First-principles data

compound	system	functional	remark	E − E_Pca2_1 [meV per formula unit]
tetragonal (P42/nmc) HfO2 co-doped with La on 6.25% and Al on 6.25% of the cation sites, with compensating vacancies on 3.12% of the O sites	stress-free, one quasi-random Hf28La2Al2O62 cell	PBEsol	the same calculation in r2SCAN+rVV10 missed its lab check; the polar phase is strongly distorted; the tetragonal cell is distorted, and is tetragonal only on average	-36.5